Computed values

crystal & symmetry & system & method & average volume per atom [Å³ per atom] \\
\hline
rhombohedral TiMo3 & R-3m & - & EAM (force field) & 16.0 \\
Zn2SnGeO6 & R3 & at 16 GPa & GGA-PBE & 10.1 \\